Formula	System	Theory	Remark	Result
the aqueous reaction HF + [Si(OH)(BH3)(SiH3)2]⁻ → [SiF(OH)(BH3)(SiH3)]⁻ + SiH4	undissociated molecules at 1 mol/L in pure water, no explicit solvent	ωB97M-V/SMD//B3LYP-D4	ωB97M-V favors borates' fluorination far too much, to judge by measurements; the continuum hydrates HF too weakly; continuum solvation is poor at so high a charge	change in Gibbs energy on reaction at 25 °C -148.5 kJ mol⁻¹; ΔE_rxn (electronic) -141.9 kJ mol⁻¹
aqueous-phase reaction between HCl and SiF3(OSiH3) forming SiF3Cl and SiH3(OH)	undissociated molecules at 1 mol/L in pure water, no explicit solvent	ωB97M-V/SMD//B3LYP-D4	checked against only a few measurements	change in Gibbs energy on reaction at 25 °C 33.2 kJ mol⁻¹; ΔE_rxn (electronic) 34.1 kJ mol⁻¹
aqueous reaction HF + H8Si4 (SMILES [SiH2]1[SiH2][SiH2][SiH2]1) → SiH2F(SiH2SiH2SiH3)	undissociated molecules at 1 mol/L in pure water, no explicit solvent	ωB97M-V/SMD//B3LYP-D4	checked against only a few measurements; the continuum hydrates HF too weakly	change in Gibbs energy on reaction at 25 °C -128.6 kJ mol⁻¹; ΔE_rxn (electronic) -157.4 kJ mol⁻¹
aqueous-phase reaction between CH3C(O)OOH and Ge(SiH3)3(SiH2OH) forming CH3COOH and Ge(SiH3)3(OSiH2OH)	undissociated molecules at 1 mol/L in pure water, no explicit solvent	PBE0-D3(BJ)/SMD//B3LYP-D4	checked against only a few measurements	change in Gibbs energy on reaction at 25 °C -411.6 kJ mol⁻¹
aqueous reaction HF + H6O9Si3 (SMILES O[Si]1(O)O[Si](O)(O)O[Si](O)(O)O1) → Si(OH)3(OSi(OH)2(OSiF(OH)2))	undissociated molecules at 1 mol/L in pure water, no explicit solvent	DLPNO-CCSD(T)/CBS//B3LYP-D4 plus ωB97M-V/SMD solvation	checked against only a few measurements; the continuum hydrates HF too weakly	change in Gibbs energy on reaction at 25 °C -16.3 kJ mol⁻¹
aqueous-phase reaction between HF and GeCl(OH)2(OGeH3) forming GeH3(OH) and GeFCl(OH)2	undissociated molecules at 1 mol/L in pure water, no explicit solvent	DLPNO-CCSD(T)/CBS//B3LYP-D4 plus ωB97M-V/SMD solvation	checked against only a few measurements; the continuum hydrates HF too weakly	change in Gibbs energy on reaction at 25 °C -13.1 kJ mol⁻¹
reaction between H2O and Sc(OH)2(NHSc(OH)2(H2O))(H2O) in water yielding Sc(OH)2(NH2)(H2O) and Sc(OH)3(H2O)	undissociated molecules at 1 mol/L in pure water, no explicit solvent	PBE0-D3(BJ)/SMD//B3LYP-D4	checked against only a few measurements	change in Gibbs energy on reaction at 25 °C -40.7 kJ mol⁻¹
aqueous-phase reaction between H2O and Si(SiH3)4 forming Si(OH)(SiH3)3 and SiH4	undissociated molecules at 1 mol/L in pure water, no explicit solvent	LC-ωPBE-D3(BJ)/SMD//B3LYP-D4	checked against only a few measurements	change in Gibbs energy on reaction at 25 °C -32.0 kJ mol⁻¹
aqueous-phase reaction between HBr and Ga(OH)2(AsH2)(H2O) forming AsH3 and GaBr(OH)2(H2O)	undissociated molecules at 1 mol/L in pure water, no explicit solvent	ωB97M-V/C-PCM//B3LYP-D4	checked against only a few measurements	change in Gibbs energy on reaction at 25 °C -74.0 kJ mol⁻¹
aqueous-phase reaction between HF and GeH(OH)2(GeH3) forming GeH4 and GeHF(OH)2	undissociated molecules at 1 mol/L in pure water, no explicit solvent	DLPNO-CCSD(T)/CBS//B3LYP-D4 plus ωB97M-V/SMD solvation	checked against only a few measurements; the continuum hydrates HF too weakly	change in Gibbs energy on reaction at 25 °C -43.2 kJ mol⁻¹
the aqueous reaction Si(OH)3(CH3) + S(O)2(OH)(OOH) → Si(OH)3(OCH3) + H2SO4	undissociated molecules at 1 mol/L in pure water, no explicit solvent	ωB97M-V/C-PCM//B3LYP-D4	checked against only a few measurements	change in Gibbs energy on reaction at 25 °C -350.0 kJ mol⁻¹
the aqueous reaction HF + Si(OH)3(OSi(OSiH3)3) → SiF(OH)3 + Si(OH)(OSiH3)3	undissociated molecules at 1 mol/L in pure water, no explicit solvent	LC-ωPBE-D3(BJ)/SMD//B3LYP-D4	checked against only a few measurements; the continuum hydrates HF too weakly	change in Gibbs energy on reaction at 25 °C -25.2 kJ mol⁻¹